First-principles data

Q: What does r2SCAN meta-GGA give for O vacancy close to the Si(001)/SiO$_{2}$ interface (0.1 Å into the Si from interface 1, total charge +1, reaction: Si-H-Si → Si-Si + H on a nearby anion) (remark: one path at one site in one model; the products have a lower arrangement; not checked against measurements)?
A: The reaction energy (final less initial state) is 0.76 eV.

Q: What does r2SCAN+rVV10 give for a silicon dangling bond back-bonded to three silicon atoms near the interface of HfO$_{2}$ with Si(001) (0.7 Å into the Si from interface 2, the lower (001) face of Si against HfO2, total charge 0, reaction: Si-Cl + H2O → Si-OH + HCl) (remark: one path at one site in one model; an end point may not be fully relaxed; the path dips below its end; not checked against measurements)?
A: The reaction energy (final less initial state) is -0.41 eV.

Task: estimate the RPBE result for an O vacancy near the interface between amorphous SiO$_{2}$ and monolayer MoS$_{2}$, SiO$_{2}$ on top (4.5 Å into the amorphous SiO2 from interface 1, total charge 0, reaction: Si-Si + a free H atom → Si• + H-Si, or a bridge of H) (remark: one path at one site in one model; may include a change elsewhere in the stack; the start was held apart, and is no minimum; not checked against measurements).
Answer: reaction energy (final less initial state) -0.94 eV

Q: What does r2SCAN meta-GGA give for a near-interface Ga dangling bond backed by three N, SiO$_{2}$ on the polar faces of Al$_{0.25}$Ga$_{0.75}$N (0.6 Å into the Al0.25Ga0.75N from interface 1, the metal face, (0001), of Al0.25Ga0.75N against SiO2, total charge 0, reaction: among the atoms of Ga-H + H2O, a step that breaks Ga-H, Ga-O and O-H and forms Al-O, Ga-O and H-H) (remark: one path at one site in one model; may include a change elsewhere in the stack; not checked against measurements)?
A: The reaction energy (final less initial state) is 0.94 eV.

Task: estimate the HSE06 hybrid DFT result for an O vacancy near the interface of amorphous Al2O3 on ZnO(11-20) (2.3 Å into the ZnO from interface 1, total charge +2, reaction: H in the O vacancy + H on a nearby anion → the vacancy + H2) (remark: one path at one site in one model; the end was held apart, and is no minimum; the H2 is bound to the site; not checked against measurements).
Answer: reaction energy (final less initial state) 1.22 eV

Task: estimate the r2SCAN meta-GGA result for a regular Si-O bond adjacent to the Si$_{4}$O$_{5}$N$_{2}$/Si(001) interface (1.4 Å into the amorphous Si4O5N2 from interface 1, total charge 0, reaction: among the atoms of Si-O + HF, a step that breaks F-H and forms Si-F and O-H) (remark: one path at one site in one model; not checked against measurements).
Answer: reaction energy (final less initial state) 0.49 eV

Q: What does r2SCAN+rVV10 give for a threefold-coordinated Ga atom with one dangling bond and three N neighbours, near the interface between Al$_{2}$SiO$_{5}$ and GaN(0001) (0.9 Å into the GaN from interface 1, the Ga face, (0001), of GaN against Al2SiO5, total charge 0, reaction: among the atoms of Ga• + H2, a step that breaks H-H and forms Ga-H) (remark: one path at one site in one model; the end was held apart, and is no minimum; not checked against measurements)?
A: The reaction energy (final less initial state) is 0.42 eV.

Q: What does HSE06 hybrid DFT give for a Si_3≡C• defect near the interface of SiO$_{2}$ on the polar faces of 4H-SiC (0.8 Å into the 4H-SiC from interface 2, the C face, (000-1), of 4H-SiC against SiO2, total charge -1, reaction: C-H + H in a bond of the channel → bare C + H2) (remark: one path at one site in one model; the bonds that change differ from those named; only one step of a longer route, starting from an intermediate; this method missed its lab check)?
A: The reaction energy (final less initial state) is 1.47 eV.

Task: estimate the r2SCAN+rVV10 result for an O vacancy near the interface between amorphous HfO$_{2}$ and monolayer MoS$_{2}$, HfO$_{2}$ on top (6.1 Å into the amorphous HfO2 from interface 1, total charge +2, reaction: H in the O vacancy + H on a nearby anion → the vacancy + H2) (remark: one path at one site in one model; the reactants have a lower arrangement; the products have a lower arrangement; not checked against measurements).
Answer: reaction energy (final less initial state) 0.22 eV

Task: estimate the LC-ωPBE result for a Ge dangling bond (backed by three Ge) near the interface of SiO2 on Ge(001) (1.1 Å into the Ge from interface 2, total charge 0, reaction: Ge• + HF → Ge-F + H) (remark: one path at one site in one model; not checked against measurements).
Answer: reaction energy (final less initial state) 1.54 eV

Task: estimate the HSE06 hybrid DFT result for a C dangling bond (backed by three Si) near the interface of Al2O3 on 4H-SiC(0001) (0.9 Å into the 4H-SiC from interface 2, the C face, (000-1), of 4H-SiC against Al2O3, total charge +1, reaction: among the atoms of C-H + H on an anion, a step that breaks C-H, C-Al, O-Al and O-H and forms C-H, C-H, O-Al, Al-O, O-Al, Al-H and Al-O) (remark: one path at one site in one model; not checked against measurements).
Answer: reaction energy (final less initial state) 0.95 eV

Task: estimate the RPBE result for an interfacial Ge dangling bond (Si₂Ge back-bonds) at SiO$_{2}$ on unstrained Si$_{0.5}$Ge$_{0.5}$(001) (0.9 Å into the Si0.5Ge0.5 from interface 1, total charge 0, reaction: Ge• + HCl → Ge-Cl + H) (remark: one path at one site in one model; the released atom ends up bonded, not free; an end point may not be fully relaxed; the path dips below its start; the path dips below its end; the products have a lower arrangement; not checked against measurements).
Answer: reaction energy (final less initial state) -0.18 eV